DFT results

| Formula | Case | Method | Remark | Result |
|---|---|---|---|---|
| clean Cu(111) | reaction Ru(chd)(CO)3 → Ru(CO)3* + chd* (Ru(chd)(CO)3 = tricarbonyl(1,3-cyclohexadiene)ruthenium) at a full inhibitor layer of acetylacetone (enol) (bound by Hacac → C5H7O2* + ½ H2; 2.7 per nm²), cell footprint 1.48 nm², gas pressure set to 10 Pa | transition-state theory on optB88-vdW//r2SCAN+rVV10 | not checked against measurements; from a constrained structure, not a true saddle; the inhibitors move aside, over an unknown barrier; with estimated vibrations | Arrhenius activation energy at 250 °C, relative to the adsorbed state 0.80 eV; log10 of the surface reaction rate constant relative to the adsorbed state, k in s⁻¹, T = 250 °C 6.3; log10(k$_{rev}$/s⁻¹) at 250 °C 2.3; base-10 logarithm of the per-site forward rate in s⁻¹ at 250 °C, assuming no reverse reaction -3.9 |
| (110) face of molybdenum with a half monolayer of atomic oxygen adsorbed in threefold hollow positions (2×1 periodicity) | reaction Ru(tmm)(CO)3 → Ru(tmm)(CO)2* + CO* (Ru(tmm)(CO)3 = tricarbonyl(trimethylenemethane)ruthenium) at a full inhibitor layer of butanethiol (bound by BuSH → C4H9S* + ½ H2; 5.0 per nm²), simulation cell cross-section 1.82 nm² | r2SCAN+rVV10 | - | reacting Ru···C separation at the transition state 3.48 Å; reacting C···Mo separation at the transition state 2.85 Å |
| bare TiN(100) | reaction RuCpEt(CO)2 → Ru(C5H5)Et(CO)* + CO* (RuCpEt(CO)2 = dicarbonyl(cyclopentadienyl)(ethyl)ruthenium) at a full inhibitor layer of acetic acid (bound by AcOH → C2H3O2* + ½ H2; 5.6 per nm²), 1.78 nm² cell | r2SCAN+rVV10 | not checked against measurements; a product has no bond to the surface, and might desorb; its electronic state is in doubt | reaction energy from the separated reactants to the adsorbed products 1.73 eV |
| clean W(110) | H2 adsorbed on a full inhibitor layer of methanethiol (bound by MeSH → CH3S* + ½ H2; 8.1 per nm²), simulation cell cross-section 1.48 nm² | r2SCAN+rVV10 | - | μ$_{cell}$(after adsorption) − μ$_{cell}$(before adsorption), positive for the positive end outward 0.01 e Å; ΔWF upon adsorption -0.01 eV; ZPE correction to E$_{ads}$ 0.05 eV; harmonic ΔS of adsorption at 250 °C and 1 bar -75 J/(mol K) |
| NH$_2$-terminated α-cristobalite SiO$_2$(101) (4.9 NH$_2$/nm²) | (cyclopentadienyl)tris(dimethylamido)hafnium adsorbed, simulation cell cross-section 1.63 nm² | rev-vdW-DF2//r2SCAN+rVV10 | not checked against measurements; the slab has a lower form; the surface is metastable, as it has a lower form | adsorption energy for molecular (undissociated) adsorption, negative if favourable -0.77 eV |
| clean Ru(0001) | reaction [C12H28NSi]* + HfCl4 → Cl* + [C12H28NSi]HfCl3* at a full inhibitor layer of (dimethylamino)dimethyl(octyl)silane (bound by SiMe2(nOct)(NMe2) → SiC12H28N* + ½ H2; 1.9 per nm²), less one molecule per cell,, cell footprint 1.57 nm², gas pressure set to 10 Pa | transition-state theory on r2SCAN+rVV10 | not checked against measurements; from a constrained structure, not a true saddle; the product can fall back, so it assumes a further step that takes 1 s; the reference layer relaxed to a lower form; with estimated vibrations | log10 of net reaction events per site per second at 150 °C, disregarding competing reactions -7.9; log10 of net reaction events per site per second at 250 °C, disregarding competing reactions -8.9; log10 of net reaction events per site per second at 350 °C, disregarding competing reactions -9.6 |
| Cl/NH-terminated β-Si$_3$N$_4$(0001) (6.0 Cl nm⁻², 6.0 NH nm⁻²) | reaction MoF6 → MoF5(Cl)* + F* (in which the surface's Si-Cl bond parts, with what it took from the surface in brackets), simulation cell cross-section 1.50 nm² | HSE06-D3(BJ)//r2SCAN+rVV10 with a ωB97M-V cluster correction | not checked against measurements; a product has no bond to the surface, and might desorb | reaction energy from the separated reactants to the adsorbed products -0.61 eV |
| distorted cubic TaN(100), bare | full inhibitor layer of bis(dimethylamino)dimethylsilane (bound by SiMe2(NMe2)2 → SiC4H12N* + C2H6N*), lateral cell area 1.54 nm², 1.3 molecules per square nanometre | r2SCAN+rVV10 | its electronic state is in doubt | maximum opening diameter after the weakest-bound molecule is lost 6.9 Å; van der Waals footprint of the molecules as a fraction of the surface area 0.80; maximum pinhole diameter 3.5 Å; ⟨z$_{top}$⟩ of the adsorbed molecules relative to the surface 4.0 Å |
| clean Rh(111) | reaction MoCl5 → MoCl4* + Cl* at a full inhibitor layer of (dimethylamino)trimethylsilane (bound by SiMe3(NMe2) → SiC5H14N* + ½ H2; 2.0 per nm²), less one molecule per cell,, simulation cell cross-section 0.99 nm² | optB88-vdW//r2SCAN+rVV10 | not checked against measurements; its electronic state is in doubt; r2SCAN+rVV10's magnetism here may be an artefact | transition-state energy relative to the separated reactants -3.76 eV; activation barrier relative to the adsorbed state 0.02 eV; increase in TS energy caused by the inhibitor, relative to the uninhibited surface, each at its best site 0.33 eV; reaction energy from the separated reactants to the adsorbed products -4.69 eV |
| amorphous HfO2 with 6.7 F per nm² | reaction [C6H6N]H* + Ru(EtCp)2 → [C6H6N]Ru(EtCp)* + EtCpH (Ru(EtCp)2 = bis(ethylcyclopentadienyl)ruthenium) at a full inhibitor layer of aniline (bound by aniline → aniline*; 3.3 per nm²), 1.19 nm² cell | optB88-vdW//r2SCAN+rVV10 | not checked against measurements; one patch of a glass that a learned potential made; the slab has a lower form | reaction energy from the separated reactants to the separated products 2.60 eV |
| a-Si$_2$N$_2$O with mixed termination (1.7 NH$_2$ + 3.4 OH + 3.4 NH per nm²) | reaction N-H* + Mo(PhEt)2 → N-Mo(PhEt)(PhEt·H)* (Mo(PhEt)2 = bis(ethylbenzene)molybdenum), cell footprint 1.18 nm², gas pressure set to 10 Pa | transition-state theory on HSE06-D3(BJ)//r2SCAN+rVV10 | r2SCAN+rVV10 missed its lab check on sticking probabilities; a lower path may exist; crowded by its periodic images; its edge-sharing tetrahedra may be unusually reactive; one patch of a glass that a learned potential made; the product can fall back, so it assumes a further step that takes 1 s; the slab has a lower form; with estimated vibrations | log10 of net reaction events per site per second at 150 °C, disregarding competing reactions -26.2; log10 of net reaction events per site per second at 250 °C, disregarding competing reactions -24.0; log10 of net reaction events per site per second at 350 °C, disregarding competing reactions -22.6; log10 of net reaction events per site per second at 450 °C, disregarding competing reactions -21.5 |
| amorphous WO3 with 4.1 OH per nm² (a model of tungsten's native oxide), carrying the product of O-H* + Ru(EtCp)(dmpd) → O-Ru(EtCp)* + Hdmpd | H2 adsorbed, simulation cell cross-section 1.46 nm² | transition-state theory on optB88-vdW//r2SCAN+rVV10 | not checked against measurements; one patch of a glass that a learned potential made; the precursor's own reaction is doubtful | activation energy for molecular desorption from the Arrhenius equation at 250 °C 0.26 eV; decadic logarithm of the molecular desorption rate constant in s⁻¹ at 150 °C 12.3; decadic logarithm of the molecular desorption rate constant in s⁻¹ at 250 °C 12.9 |
| bare NiAl(110) | reaction MoO2Cl2 → MoOCl2* + O* at a full inhibitor layer of butanethiol (bound by BuSH → C4H9S* + ½ H2; 6.5 per nm²), less one molecule per cell,, 0.92 nm² cell, gas at 10 Pa | transition-state theory on rev-vdW-DF2//r2SCAN+rVV10 | not checked against measurements; from a constrained structure, not a true saddle; the adsorbed precursor is ionized, so this holds only at about one per cell; the inhibitors move aside, over an unknown barrier; the rate leaves out the wait in a deeper state, so may be far too fast; the reference layer relaxed to a lower form; the top may be a constrained point on the way into the layer; with estimated vibrations | log10 of net reaction events per site per second at 250 °C, disregarding competing reactions -3.8; log10 of net reaction events per site per second at 400 °C, disregarding competing reactions -3.0; log10 of net reaction events per site per second at 550 °C, disregarding competing reactions -2.5 |
| non-crystalline RuO$_2$ skin on Ru(0001) carrying 3.8 OH groups per nm² (native oxide of ruthenium, modelled) | reaction O-H* + Ru(EtCp)2 → O-Ru(EtCp)* + EtCpH (Ru(EtCp)2 = bis(ethylcyclopentadienyl)ruthenium) at a full inhibitor layer of bis(dimethylamino)dimethylsilane (bound by SiMe2(NMe2)2 + H* → SiC4H12N* + C2H7N; 1.9 per nm²), less one molecule per cell,, cell footprint 1.57 nm², gas pressure set to 10 Pa | transition-state theory on r2SCAN+rVV10 | not checked against measurements; its electronic state is in doubt; one patch of a glass that a learned potential made; with estimated vibrations | Arrhenius activation energy at 250 °C, relative to the adsorbed state 1.38 eV; log10 A (s⁻¹), reaction from the adsorbed state, 250 °C 12.6; log10 of the surface reaction rate constant relative to the adsorbed state, k in s⁻¹, T = 250 °C -0.7 |
| amorphous Al$_2$O$_3$ with a surface F density of 7.2 nm⁻² | reaction Ru(EtCp)2 → Ru(EtCp)* + EtCp* (Ru(EtCp)2 = bis(ethylcyclopentadienyl)ruthenium), simulation cell cross-section 1.11 nm² | r2SCAN+rVV10 | this method missed its lab check on barriers; an unconfirmed saddle; crowded by its periodic images; one patch of a glass that a learned potential made; the saddle may be that of another motion; the slab has a lower form | activation barrier relative to the adsorbed state 3.51 eV; transition-state energy relative to the separated reactants 2.24 eV |
| hydroxylated monoclinic ZrO2(-111), with 4.5 bridging OH per nm², carrying the product of Mo(PhEt)2 → Mo(PhEt)* + PhEt | reaction Mo(PhEt)* + H2 → MoH(PhEt·H)*, simulation cell cross-section 1.33 nm² | r2SCAN+rVV10 | not checked against measurements; the path runs on past a lower product; the precursor's own reaction is doubtful | reaction energy from the separated reactants to the adsorbed products -0.41 eV |
| clean (001) surface of C54-TiSi$_2$ | reaction Si(nPr)(OMe)3 → C6H15O3Si* + H* (by C-H scission; Si(nPr)(OMe)3 = trimethoxy(propyl)silane), cell footprint 1.57 nm², gas pressure set to 10 Pa | transition-state theory on r2SCAN+rVV10 | this method missed its lab check on sticking probabilities; a lower, reacted state exists; the slab has a lower form | log10(k$_{rev}$/s⁻¹) at 250 °C 11.6; log10 of the reactive sticking probability at 250 °C 0.0 |
| bare NiSi(010) surface, indexed in Pnma with b as the shortest axis | bis(ethylcyclopentadienyl)ruthenium adsorbed on a full inhibitor layer of aniline (bound by aniline → C6H6N* + H*; 2.7 per nm²), simulation cell cross-section 1.13 nm² | r2SCAN+rVV10 | the slab has a lower form | minimum distance between hydrogen atoms of the molecule and hydrogen atoms of the inhibitors 2.21 Å; h(Ru) of the precursor above the uppermost heavy atom of the unperturbed layer 1.3 Å; adsorbate net charge from Bader analysis -0.01 e |
| amorphous Ta$_2$O$_5$ with 4.7 OH/nm² | reaction O-H* + Ru(cymene)(chd) → O-Ru(cymene)(chd·H)* (Ru(cymene)(chd) = (1,3-cyclohexadiene)(p-cymene)ruthenium), cell footprint 1.27 nm², gas pressure set to 10 Pa | transition-state theory on r2SCAN+rVV10 | this method missed its lab check on sticking probabilities; a lower path may exist; one patch of a glass that a learned potential made; other bonds change too; the product can fall back, so it assumes a further step that takes 1 s; the slab has a lower form | log10 of net reaction events per site per second at 150 °C, disregarding competing reactions -6.2; log10 of net reaction events per site per second at 250 °C, disregarding competing reactions -7.1; log10 of net reaction events per site per second at 350 °C, disregarding competing reactions -8.6; log10 of net reaction events per site per second at 450 °C, disregarding competing reactions -9.8 |
| hydroxylated hexagonal La2O3(0001), with 10.0 OH per nm² | reaction Ru(EtCp)2 → Ru(EtCp)* + EtCp* (Ru(EtCp)2 = bis(ethylcyclopentadienyl)ruthenium), 1.20 nm² cell, gas at 10 Pa | transition-state theory on ωB97M-V//r2SCAN+rVV10 | r2SCAN+rVV10 missed its lab check on sticking probabilities; crowded by its periodic images; the product can fall back, so it assumes a further step that takes 1 s; the saddle covers only part of the step; the slab has a lower form; the surface has many forms, and lower ones may exist; with estimated vibrations | log10 of net reaction events per site per second at 150 °C, disregarding competing reactions -33.6; log10 of net reaction events per site per second at 250 °C, disregarding competing reactions -30.0; log10 of net reaction events per site per second at 350 °C, disregarding competing reactions -27.5; log10 of net reaction events per site per second at 450 °C, disregarding competing reactions -25.7 |
| Si$_{0.5}$Ge$_{0.5}$(100) with OH on the Si end and H on the Ge end of each dimer, placed on alternate sides of the row | MoO2Cl2 adsorbed on a full inhibitor layer of (dimethylamino)trimethylsilane (bound by SiMe3(NMe2) + H* → SiC3H9* + C2H7N; 3.3 per nm²), less one molecule per cell,, simulation cell cross-section 1.22 nm² | transition-state theory on HSE06-D3(BJ)//r2SCAN+rVV10 | not checked against measurements; one random arrangement of the alloy; with estimated vibrations | activation energy for molecular desorption from the Arrhenius equation at 400 °C 0.93 eV; decadic logarithm of the molecular desorption rate constant in s⁻¹ at 250 °C 8.9; decadic logarithm of the molecular desorption rate constant in s⁻¹ at 400 °C 10.9; decadic logarithm of the molecular desorption rate constant in s⁻¹ at 550 °C 12.2 |
| clean Co(0001) | reaction Ru(cymene)(chd) → Ru(cymene)* + chd* (Ru(cymene)(chd) = (1,3-cyclohexadiene)(p-cymene)ruthenium), simulation cell cross-section 1.47 nm² | r2SCAN+rVV10 | this method missed its lab check on barriers | transition-state energy relative to the separated reactants -0.44 eV |
| H-passivated Si(110) with a single H bonded to every outermost Si atom | reaction Si-H* + Hf(NEtMe)4 → Si-NEtMe* + HfH(NEtMe)3 (Hf(NEtMe)4 = tetrakis(ethylmethylamido)hafnium), simulation cell cross-section 1.25 nm² | ωB97M-V//r2SCAN+rVV10 | r2SCAN+rVV10 missed its lab check on barriers; from a constrained structure, not a true saddle | transition-state energy relative to the separated reactants 0.47 eV |